When TiGa2F8 (space group C2/m) is calculated with r²SCAN+U (remark: elastically unstable), the elastic tensor component C44 is -2.8 GPa, the elastic tensor component C55 is 28.2 GPa, the elastic tensor component C66 is 12.9 GPa, the elastic tensor component C15 is -25.8 GPa, the elastic tensor component C25 is -2.4 GPa and the elastic tensor component C35 is -30.4 GPa.
When Al15Rh7Ti8 (space group Imm2) is calculated with r2SCAN meta-GGA, the elastic tensor component C11 is 288 GPa, the elastic tensor component C12 is 85.2 GPa, the elastic tensor component C13 is 106 GPa, the elastic tensor component C22 is 291 GPa, the elastic tensor component C23 is 97.9 GPa and the elastic tensor component C33 is 272 GPa.
When CrDyTeO6 (space group P-31c) is calculated with r²SCAN+U, the elastic tensor component C11 is 309 GPa, the elastic tensor component C12 is 134 GPa, the elastic tensor component C13 is 111 GPa, the elastic tensor component C33 is 204 GPa, the elastic tensor component C44 is 92.5 GPa and the elastic tensor component C15 is 24.1 GPa.
We ran r2SCAN meta-GGA on W2AgYO8 (space group C2/m) and found that its elastic tensor component C11 is 166 GPa, its elastic tensor component C12 is 75.8 GPa, its elastic tensor component C13 is 87.5 GPa, its elastic tensor component C22 is 173 GPa, its elastic tensor component C23 is 92.9 GPa and its elastic tensor component C33 is 193 GPa.